{"compound": "ZrSc2Ti3Sn3", "space_group": "Amm2", "method": "BEEF-vdW", "density of states N(E) averaged over approximately EF ± 0.2 eV [states/eV per atom]": 1.187}